- triclinic Ag$_2$ZnSnS$_3$Te (P1, #1), selenium substitutional on tellurium, 1/4 substitution: optPBE-vdW computed ε(lowest unoccupied) − ε(highest occupied) 0.000 eV
- Nb2CSTe (P3m1), Sb substituting for Te, 1 in 7: HSE06+D3(BJ) computed ε(lowest unoccupied) − ε(highest occupied) 0.000 eV
- trigonal TiSn$_3$S$_6$Se$_2$ (P3m1, #156), indium substitutional on tin (site 3 of 3), 1/12 substitution: HSE06+D3(BJ) computed ε(lowest unoccupied) − ε(highest occupied) 0.000 eV
- SnGe4Si7 (P3m1), neutral Si vacancy (site 2 of 7), 36-atom cell: PBE0 (remark: doubtful: the moment doesn't fit the electron count, so bands are partly filled on this k-mesh) computed ε(lowest unoccupied) − ε(highest occupied) 0.000 eV, total spin moment per cell 1 μB, largest on-site spin moment 0.142 μB
- monoclinic Pb$_7$Se$_5$Te$_2$ (C2/m, #12), neutral lead vacancy (site 4 of 4), 42-atom supercell: HSE06 computed ε(lowest unoccupied) − ε(highest occupied) 0.000 eV
- monoclinic Ga$_4$NP$_2$As (Cm, #8), carbon substitutional on nitrogen, 1/4 substitution: vdW-DF3-opt2 computed ε(lowest unoccupied) − ε(highest occupied) 0.000 eV
- monoclinic ordered Ga$_{0.8}$Al$_{0.2}$As$_{0.2}$Sb$_{0.8}$ (Cm, #8), neutral antimony-on-gallium antisite defect (site 2 of 4), 30-atom supercell: evGW@r²SCAN (remark: doubtful: the k-points may have missed a band edge, or a crossing of bands) computed ε(lowest unoccupied) − ε(highest occupied) 0.401 eV
- monoclinic K$_2$CdPbO$_4$ (P2/m, #10), neutral lead vacancy, 32-atom supercell: DD-RSH-CAM computed ε(lowest unoccupied) − ε(highest occupied) 0.779 eV, total spin moment per cell 4 μB, largest on-site spin moment 0.906 μB